We ran DFT (LDA) on a neutral Pb vacancy in PbCdBr4 (P2/m) (24-atom cell, from the pure elements) (remark: doubtful) and found that its ΔEf is 3.83 eV.

We ran MACE-MPA-0+D3(BJ) (machine-learned potential) on W3MoS4TeSe3 (Pm) and found that its ΔHf is -0.70 eV per atom.

We ran DFT-PBE on a neutral H interstitial in alpha-cristobalite SiO2 (P41212) (24-atom cell) and found that its largest host-atom relaxation distance is 0.041 angstrom.

We ran DFT-PBEsol on K (Im-3m) (remark: doubtful) and found that its length of lattice vector a is 5.169 angstrom, its avg. NN distance rNN is 4.477 angstrom and its average distance from K to its 8 nearest neighbors is 4.477 angstrom. Experimentally, it has a = 5.334 Å (bcc).

When the (100) surface of Mn2Cu3 (C2/m) (7.3 Å film) is calculated with DFT-PBEsol, the avg. NN distance rNN is 2.500 angstrom, the extent of the slab's atomic coordinates along the surface normal is 6.408 angstrom and the minimum nearest-neighbour distance is 2.482 angstrom.

When hexagonal germanium oxide(0001) surface (5.6 Å film) is calculated with WC, the surface energy σ is 1.69 J/m2.

We ran DFT-r2SCAN on Ru2LaP2(101) surface (I4/mmm, No. 139) (3.8 Å film) (remark: doubtful: it includes the strain energy of another functional's geometry) and found that its surface energy σ is 1.62 J/m2.

When NiPtV (Imm2, No. 44) is calculated with DFT (LDA), the DOS within ~0.4 eV of EF is 0.868 states/eV per atom.

When P substituting for Se in ZrTiS3Se (P3m1) (1 in 4) is calculated with PET-OMat-S+D3(BJ) (machine-learned potential), the substitution energy is 1.70 eV.

We ran DFT-r2SCAN on NbZrTa2HfC5(010) surface (Imm2, No. 44) (6.8 Å film) and found that its DOS within ~0.2 eV of EF is 0.208 states/eV per atom.

We ran DFT-PBE on Sn2CuAu (Imm2, No. 44) and found that its DOS within ~0.2 eV of EF is 0.339 states/eV per atom.

When Al substituting for Sn (next to 3 Se) in Sn2SSe (Pmn21) (25% Al) is calculated with rVV10, the length of lattice vector a is 3.893 angstrom, the unit cell dimension b is 10.72 angstrom, the c-axis length is 5.137 angstrom, the average distance from the impurity site to the 3 nearest atoms is 2.427 angstrom and the volumetric strain based on volume per atom is -2.478 %.

When an isolated sheet of Sc2Sb2Se2STe3 is calculated with DFT-PBEsol, the avg. NN distance rNN is 2.710 angstrom, the distance between the outermost atomic planes is 6.894 angstrom, the length of lattice vector a is 7.909 angstrom, the unit cell dimension b is 14.18 angstrom, the average distance from Se to its 3 nearest neighbors is 2.726 angstrom and the average distance from S to its 3 nearest neighbors is 2.600 angstrom.

When calcium boride(110) surface (Pm-3m, No. 221) (14.6 Å film) is calculated with DFT (LDA) (remark: doubtful: it includes the strain energy of another functional's geometry), the surface energy σ is 3.22 J/m2.

We ran DFT-PBEsol on La5LiSi4 (Amm2, No. 38) and found that its ΔHf is -0.54 eV per atom.

We ran SevenNet-0 (machine-learned potential) on NiCo2Ti3Si2Ge (Pm, No. 6) and found that its compression modulus is 164 GPa.

When FeNi (Pmmn, No. 59) is calculated with DFT-PBEsol, the DOS within ~0.2 eV of EF is 0.878 states/eV per atom, the average Fermi velocity is 2.838 10⁵ m/s, the near-EF spin polarization is -51.73 % and the largest on-site spin moment is 2.495 μ_B. Measurements on Fe0.5Ni0.5 (alloy, Fm-3m) find an ordered moment of 2.6 μB (for Fe, neutron diffraction and magnetometry).

We ran DFT-r2SCAN on barium diazenide(010) surface (C2/c, No. 15) (6.5 Å film) and found that its surface energy σ is 0.64 J/m2.

We ran HSE06@PBE on an isolated sheet of paraguanajuatite (bismuth triselenide) (1 layer) and found that its electron affinity χ is 4.82 eV.

When ordered Hf0.5Ti0.5O2(100) surface (C2/m, No. 12) (5.0 Å film) is calculated with DFT-PBEsol, the surface energy σ is 1.11 J/m2.

When ordered Sn0.125Si0.375Ge0.5 (Cm, No. 8) is calculated with r2SCAN+SOC, the DOS within ~0.4 eV of EF is 0.057 states/eV per atom.

We ran DFT-r2SCAN on Os2LaSi2(100) surface (I4/mmm, No. 139) (8.4 Å film) and found that its surface energy σ is 2.28 J/m2.

We ran DFT-PBEsol on CuPt-ordered GaP0.5As0.5(11-20) surface (R3m, No. 160) (7.8 Å film) and found that its surface energy σ is 0.75 J/m2.

When BaCs (Pm-3m, No. 221) is calculated with DFT-PBE, the polycrystalline shear wave velocity is 1.555 km/s and the Debye temperature from elastic wave velocities is 125.7 K.

When a neutral Te vacancy in CuBiOTe (P4/nmm) (32-atom cell) is calculated with DFT-PBE, the DOS within ~0.4 eV of EF is 0.149 states/eV per atom.

We ran rSCAN on indium monochloride(100) surface (Cmcm, No. 63) (8.6 Å film) and found that its electron affinity χ is 3.39 eV.

We ran DFT-PBE on substitutional Sn on the B site in B2S2Te (I41md, No. 109) (1 in 12) and found that its substitution energy is 1.35 eV.

When cubic lithium sulphide(111) surface (16.4 Å film) is calculated with HSE06@PBE, the theoretical lowest direct band-gap energy E_dir is 4.401 eV.

We ran DFT-r2SCAN on substitutional Si on the As site (site 5 of 6) in AlIn2As3 (P3m1, No. 156) (1 in 24) and found that its length of lattice vector a is 4.205 angstrom, its c-axis length is 20.76 angstrom, its average distance from the impurity site to the 4 nearest atoms is 2.561 angstrom and its volumetric strain based on volume per atom is -0.195 %.

We ran DFT (LDA) on an isolated sheet of ordered MoS1.5Se0.5 and found that its ionization energy is 6.02 eV.

We ran PBEsol+D3(BJ) on an isolated sheet of 4H-tin(IV) sulfide (3 layers) (remark: doubtful) and found that its ionization energy is 6.29 eV. When SnS2 (P-3m1) is measured, the ionisation energy is 6.44 eV (single crystal, 300 K, slight surface contamination, possible band bending, XPS).

When the (11-20) surface of ScVC2 (R-3m) (7.7 Å film) is calculated with DFT-PBE, the DOS within ~0.2 eV of EF is 0.411 states/eV per atom.